Q: What does DFT (r2SCAN) give for cleavage through a sheet of Ga on Mo sites in the (100) plane of Mo in Im-3m (2.52 Ga per nm² or 1 per 4 primitive cells of the plane, neutral cell, cut between atomic planes 1.58 Å apart) (remark: not checked against measurements; r2SCAN probably overstates the clean faces' magnetism)?
A: The change in the rigid work of separation per Ga atom (from the pure crystal's) is -2.07 eV, the peak traction (in rigid separation) is 39.5 GPa and the relative change in the peak traction (from the pure crystal's) is -7.9 %.

Task: estimate the HISS + one-dimensional multiphonon theory with HSE06 coupling result for a Cu-on-Al substitution in rhombohedral LaAlO3 (net magnetization 1 μB (q = +1), 2 μB (q = 0)) (remark: such values missed their lab check badly, and real capture can be far faster).
Answer: direct multiphonon capture cross-section at 300 K (hole capture at charge 0) 1.4e-16 cm²

Task: estimate the ωB97M-V//ωB97X-D3(BJ) result for the gas-phase dissociation SiMe3(NiPr2)⁺ → SiMe3 + NiPr2⁺ (rearranged) (remark: not checked against measurements).
Answer: dissociation energy at 0 K 1.37 eV

Task: estimate the RPBE//rev-vdW-DF2 result for SiH3 adsorbed on Si-terminated CoSi2(111) precovered with 5.4 CH3 per nm² (1.12 nm² cell) (remark: the same calculation in rev-vdW-DF2 missed its lab check on clean surfaces; the surface itself rearranges).
Answer: formation energy (against SiH4(g) and H2(g)) -0.18 eV and change in adsorption energy from the clean surface (positive if weaker) 0.28 eV

Q: What does optB88-vdW//rev-vdW-DF2 give for the reaction MoO2Cl2* → MoOCl2* + O* on Si-terminated tetragonal MoSi2(112) precovered with 4.0 N(CH3)2 per nm² (1.24 nm² cell) (remark: the same calculation in rev-vdW-DF2 missed its lab check on clean surfaces' barriers; the surface itself rearranges)?
A: The energy of the transition state less that on the clean surface, both relative to the gas is 0.01 eV.

Q: What does hybrid DFT (HSE06) give for a Ga vacancy near the interface of a HfO2 layer on a GaAs(110) substrate (5.0 Å into GaAs from interface 2, lower (110) face of GaAs against HfO2, site bonded to 4 As) (remark: one site in one model; a metastable level; the defect moves or rebonds away from this site; a broken-symmetry spin state; this method missed its lab check)?
A: The transition level above valence band of GaAs (0/-1) is 0.27 eV, the transition level below conduction band of GaAs (0/-1) is 0.98 eV, the transition level above valence band of amorphous HfO2 (0/-1) is 3.44 eV and the transition level below conduction band of amorphous HfO2 (0/-1) is 2.12 eV.

Task: estimate the RPBE//rev-vdW-DF2 result for N2 on Ir(111) with 2.5 Me-amd nm⁻² preadsorbed (1.61 nm² cell, Me-amd: N,N'-dimethylacetamidinate) (remark: the same calculation in rev-vdW-DF2 missed its lab check on clean surfaces).
Answer: adsorption energy (negative if bound) -0.13 eV

Q: What does LAK on r²SCAN geometries give for an In atom (bonded to 6 O; 3.76 Å from the defect) at interstitial H (charge +1; as a hydroxyl; nearest metals Zn at 2.4 Å, Zn at 2.5 Å, In at 2.6 Å, Zn at 2.6 Å and Zn at 3.0 Å) in amorphous In-Zn-O with In:Zn = 2:1 (remark: such values missed their lab check, which had only other elements; a learned potential made the glass)?
A: The quadrupole coupling C_Q of ¹¹⁵In is 54 MHz.

Task: estimate the PBEsol on HSE06 geometries result for K on Ga's site in beta-Ga2O3 in C2/m (charge +2, spin 2, on the Ga site with 4 O at a mean 1.84 Å, about C1 symmetry, nucleus: Ga with 6 O at 1.87 to 2.10 Å, 5.26 Å from the atom with the most spin) (remark: a lower, rearranged state exists; the ground state is unsure; the isotropic part lacks core polarization).
Answer: isotropic ⁶⁹Ga hyperfine coupling a -21.3 MHz and axial ⁶⁹Ga hyperfine coupling b (A∥ = a + 2b) 0.19 MHz

Task: estimate the DD-PBE0 on HSE06 geometries result for S on O's site in rutile SnO2 in P42/mnm (charge +1, spin 1/2, about C2v symmetry, nucleus: Sn with 6 O at 2.06 to 2.10 Å, 3.75 Å from the atom with the most spin, mean of 2 alike) (remark: this charge is never the stable one; the isotropic part lacks core polarization).
Answer: isotropic ¹¹⁹Sn hyperfine coupling a 15.9 MHz and axial ¹¹⁹Sn hyperfine coupling b (A∥ = a + 2b) -0.30 MHz

Task: estimate the transition-state theory on RPBE//r²SCAN+rVV10 result for the etch step Cl2(g) → Cl (held as an anion, near the surface but with no covalent bond to it) + Cl (on the site's neighbour Ge and the site's own Si), with the surface's Ge-Si (the named bond) parted (the first reaction of Cl2 near the Si-Ge dimer bond of (*Ge)2(*GeCl)SiCl) on Cl-terminated Si0.5Ge0.5(100)-(2×1) with one Cl per dimer atom (near the site: one Ge that starts bonded to Cl at 2.16, Si at 2.40, Si at 2.41 and Si at 2.46 Å, 1.22 nm² cell) (remark: r2SCAN+rVV10 missed its lab check on barriers; another bond may react more easily; one random arrangement of the alloy).
Answer: log10 of the rate of crossing the barrier in s⁻¹ (from the gas at 1 Torr, per free site, 25 °C) -17.8, log10 of the rate of crossing the barrier in s⁻¹ (from the gas at 1 Torr, per free site, 250 °C) -9.1 and log10 of the rate of crossing the barrier in s⁻¹ (from the gas at 1 Torr, per free site, 600 °C) -4.3

Task: estimate the ωB97M-V/C-PCM//B3LYP-D4 result for the reaction of the F⁻ anion with SiH2(GeH3)–GeH3 (model compound for SiGe) that cleaves the Si–Ge linkage in water (extra explicit waters: 4, etchant: 1 M, mechanism: associative) (remark: this method missed its lab check; the change with temperature is unreliable; ωB97M-V's barriers for Ge and SiGe are far above those from measured etch rates).
Answer: log10 of the Eyring rate per bond in s⁻¹ (80 °C, 1 mol/L of etchant) 1.6

Task: estimate the HSE06 ΔSCF on r²SCAN+rVV10 geometries result for a C atom (in C12H29N3Ta; bonded to 3 H and C; one of 7 alike) of the adsorbed product of the step O-H* + Ta(NtBu)(NEt2)3 → O-Ta(NtBu)(NEt2)2* + HNEt2 on amorphous InGaZnO4 bearing 6.9 OH groups per square nanometer (adsorbed at a surface density of 0.86 × 10¹⁴ per cm²) (remark: its lab check passed, but had no case like this; one small patch, and a learned potential made the glass; the surface is metastable, as it has a lower form; the product may have lower forms).
Answer: core-level C 1s binding energy (from the vacuum level of the adsorbate-free surface, calibrated to one measured line) 289.33 eV

Q: What does DFT (r2SCAN) give for an O atom (bonded to 1 In and 2 Zn; to 2 In and 2 Zn without the defect; 2.70 Å from the defect) at an O vacancy (charge 0; the missing O was bonded to 3 In and 1 Zn; nearest metals In at 2.2 Å, In at 2.3 Å, Zn at 2.4 Å, Zn at 3.2 Å and Zn at 3.2 Å) in amorphous In-Ga-Zn oxide (In:Ga:Zn = 2:1:3) (remark: not checked against measurements; a learned potential made the glass; it may ionize in a larger cell; includes a lasting rearrangement of the glass; with the core hole its sign may differ)?
A: The initial-state O 1s binding-energy shift (relative to its element's mean in the defect-free film) is -0.82 eV and the initial-state O 1s binding-energy shift (relative to the same atom without the defect) is -0.57 eV.

Task: estimate the HSE06 on r²SCAN+rVV10 geometries result for the AbC AbC-stacked HfSSe/ZrS2 heterobilayer with HfSSe on top, ordered Se-Hf-S from the bottom (site order bottom to top, uppercase = anion, coherently strained layers) (remark: not checked against measurements).
Answer: valence band maximum relative to the vacuum above (at Γ) -6.339 eV, share of the valence band maximum on layer 1 from the bottom 0.00 %, share of the valence band maximum on layer 2 from the bottom 100 %, conduction band minimum relative to the vacuum above (at M) -5.045 eV, share of the conduction band minimum on layer 1 from the bottom 97 % and share of the conduction band minimum on layer 2 from the bottom 3 %

Task: estimate the DFT-PBEsol result for the band of the C-H stretch of CH3 bonded to N (the 3rd highest in wavenumber of 4 such; one mode per cell) at the reacting site after the step Hf(NMe2)4 → Hf(NMe2)3* + NMe2* on Ru(0001), with a quarter layer of O in hcp hollows (2×2) (1.0 nm² cell) (remark: not checked against measurements; the product may have lower forms).
Answer: infrared intensity (per cell, field normal to the surface) 4.3 km/mol

Q: What does rev-vdW-DF2 with spin-orbit coupling give for a 4-layer stack of GaS in AbbA CaaC BccB CbbC stacking (stacking written from the bottom layer up, anion sites capitalized) (remark: not checked against measurements)?
A: The share of the conduction band minimum on layer 1 from the bottom is 17 %, the share of the conduction band minimum on layer 2 from the bottom is 30 %, the share of the conduction band minimum on layer 3 from the bottom is 32 % and the share of the conduction band minimum on layer 4 from the bottom is 21 %.

Q: What does transition-state theory on r²SCAN+rVV10 with PBEsol's prefactor give for a Sn adatom on Rh(110) (remark: this method missed its lab check on barriers; the slab's magnetism may be an artefact; the prefactor is assumed, and may be tenfold off)?
A: The rate per path of exchange with a surface atom (25 °C) is 0.15 s⁻¹, the rate per path of exchange with a surface atom (100 °C) is 64 s⁻¹, the rate per path of exchange with a surface atom (250 °C) is 62000 s⁻¹ and the rate per path of exchange with a surface atom (400 °C) is 2.8e+06 s⁻¹.

Q: What does PW6B95-D3(BJ)//ωB97X-D3(BJ) give for the product-side complex on the gas-phase ligand-exchange pathway from VCl4 + AlI3 to VCl3I + AlClI2 (spin multiplicity 2) (remark: not checked against measurements)?
A: The enthalpy at 298 K relative to the separated reactants is -70.3 kJ/mol.

Q: What does LAK on r²SCAN geometries give for an O atom (neighbours Ga at 1.95 Å (which has 4 O), In at 2.15 Å (5 O), In at 2.17 Å (6 O), Zn at 2.28 Å (4 O); 2.02 Å from the defect) at an O vacancy holding one H (charge -1; as H on metal; the missing O was bonded to 1 In and 2 Zn; nearest metals Zn at 1.8 Å, Zn at 2.0 Å, In at 2.1 Å, In at 3.3 Å and Ga at 3.4 Å) in a-InGaZnO (In:Ga:Zn = 3:1:2) (remark: such values missed their lab check; a learned potential made the glass; it may ionize in a larger cell; metals trap two of the electrons, and in HSE06 such forms are almost never as stable as charge +1)?
A: The quadrupole coupling C_Q of ¹⁷O is 2.35 MHz and the field-gradient asymmetry η is 0.66.

Q: What does r²SCAN-D4//ωB97X-D3(BJ) give for the reaction of Al(CH3)(NH2)2 with NH3 to form Al(NH2)3 and CH4 in the gas phase?
A: The reaction enthalpy at 298 K is -84.0 kJ/mol.

Task: estimate the DFT (r2SCAN) result for fluorine at the Σ13 (510)[001] symmetric tilt boundary of body-centered cubic W (solute concentration at the boundary of 1 atom/0.77 nm²) (remark: this method missed its lab check).
Answer: segregation energy from a substitutional site in bulk W (negative if bound) (most stable site) -3.70 eV

Task: estimate the PBEsol on HSE06 geometries result for a pair made of a Ti-on-Al substitution and a Be-on-Al substitution in wurtzite AlN in P63mc (charge +1, spin 1/2, about Cs symmetry, nucleus: Ti with 4 N at 1.91 Å, part of the defect, 5.0 Å from the atom with the most spin) (remark: not checked against measurements).
Answer: quadrupole coupling eQVzz/h of ⁴⁷Ti 11.9 MHz

Task: estimate the LAK on r²SCAN geometries result for AlN (space group P63mc) doped with 3.0×10²¹ cm⁻³ Si (6.25% of the Al sublattice) (periodic impurity array (q = 0), undoped r2SCAN latt. params., site sym. 3m, w/o SOC) (remark: not checked against measurements; another form is close in energy, and other methods may prefer it; its carriers are neither clearly free nor bound).
Answer: shift of the valence band edge on doping (aligned at the host's cores) -0.056 eV, spectral weight kept by the valence band edge 95 % and share of the valence band edge on Si 0.8 %

Q: What does r²SCAN+rVV10 give for an unsupported ultrathin film of rutile-phase GeO2 (P42/mnm) consisting of 6 cation planes parallel to (101) (2 adsorbed NH3 per face in a 2×1 cell (46 Å²)) (remark: not checked against measurements; sensitive to the arrangement of H; the k-mesh can miss a band edge)?
A: The ionisation energy (mean of both faces) is 5.83 eV, the electron affinity (mean of both faces) is 3.34 eV and the calculated band gap (counting any surface states) is 2.5 eV.

Q: What does r²SCAN molecular dynamics give for the recoil ejection of SiBr from the surface of bromine-modified silicon (100) (starting surface: clean, p(2×2) asymmetric dimers, amount added: 6.8 atoms/nm²) (16.57 eV center-of-mass recoil of SiBr along the outward normal, with its Si atom 2.10 Å below the highest atom and 3 Si-Si bonds to the substrate, cell area 1.18 nm², T = 0 K, one trajectory)?
A: The force pulling the SiBr back (at 9.59 fs) is 3.36 eV/Å, the force pulling the SiBr back (at 19.66 fs) is 4.61 eV/Å, the force pulling the SiBr back (at 30.09 fs) is 4.16 eV/Å, the force pulling the SiBr back (at 42.84 fs) is 2.00 eV/Å, the force pulling the SiBr back (at 54.34 fs) is 1.71 eV/Å and the force pulling the SiBr back (at 66.46 fs) is 1.70 eV/Å.

Task: estimate the DFT (r2SCAN) result for a pair made of a P-on-Si substitution and a F-on-O substitution in zircon-type ZrSiO4 (ground-state structure at each charge state q) (remark: the pair may not be bound; not checked against measurements).
Answer: transition level above valence band (+2/0) 3.03 eV, pressure coefficient of the transition level's height above the valence band (+2/0) 3 meV/GPa and pressure coefficient of the transition level's depth below the conduction band (+2/0) 25 meV/GPa

Q: What does PBEsol ΔSCF on r²SCAN+rVV10 geometries give for a V atom (in Cl2H2NV; bonded to N and 2 Cl, and to O of the surface) of the adsorbed product of the step O-VCl3* + NH3 → O-VCl2(NH2)* + HCl (earlier: VCl4 binds at O-H and loses Cl as HCl) on α-cristobalite SiO2(101) with 4.9 single silanols per nm² (coverage 0.61 per nm²) (remark: not checked against measurements; the product may have lower forms; less sure, as electrons probably drifted into a level that the hole pulls down; about the mean of a spin-split line; less sure for a transition metal in a compound)?
A: The core-level V 2p3/2 binding-energy shift (relative to V bonded to O and 3 Cl in gaseous VOCl3) is -2.20 eV.

Task: estimate the r²SCAN molecular dynamics result for a recoiling O atom in HfO2 (monoclinic baddeleyite structure, axes a < b < c, β = 99°, bonded to 4 Hf, 192-atom cell at 0 K, kicked along [1 0.58 -0.25], 31° from pointing at a bonded neighbour, on a line that passes 1.0 Å from the O atom 2.8 Å ahead).
Answer: farthest excursion of the struck atom (after a recoil of 11.9 eV) 1.38 Å, farthest excursion of the struck atom (after a recoil of 17.2 eV) 1.75 Å, farthest excursion of the struck atom (after a recoil of 20.6 eV) 2.06 Å, farthest excursion of the struck atom (after a recoil of 24.8 eV) 4.27 Å, farthest excursion of the struck atom (after a recoil of 29.7 eV) 4.67 Å and farthest excursion of the struck atom (after a recoil of 32.6 eV) 4.55 Å

Q: What does RPBE on rescaled r²SCAN geometries give for an unsupported (112) film with a thickness of 1.81 nm, made of NbAs in I41md (Nb-terminated upper face, dissimilar lower face, 16 atomic layers, I ∥ [1-10] at 300 K) (remark: not checked against measurements; functionals differ widely on its moments)?
A: The ballistic conductance per width (Fermi level shifted by -0.2 eV) is 1.64 G₀/nm, the ballistic conductance per width (Fermi level shifted by -0.1 eV) is 1.71 G₀/nm, the ballistic conductance per width (Fermi level shifted by +0.1 eV) is 2.74 G₀/nm and the ballistic conductance per width (Fermi level shifted by +0.2 eV) is 3.73 G₀/nm.

Q: What does DFT-PBEsol give for antipolar orthorhombic (Pbca) HfO2 with Mg on 6.25% of the cation sites and W on 6.25% of the cation sites (stress-free, one quasi-random Hf28Mg2W2O64 cell) (remark: not checked against measurements)?
A: The shortest edge of the pseudocubic cell is 4.973 Å, the middle edge of the pseudocubic cell is 5.036 Å and the longest edge of the pseudocubic cell is 5.199 Å.

Q: What does DFT (r2SCAN) give for a near-interface Si dangling bond backed by three O, SiO2 on Si0.75Ge0.25(110) strained to Si (4.3 Å into the amorphous SiO2 from interface 2, total charge 0, reaction: Si-H → bare Si + H on a nearby anion) (remark: one path at one site in one model; the same calculation in HSE06 missed its lab check)?
A: The forward barrier is 3.75 eV.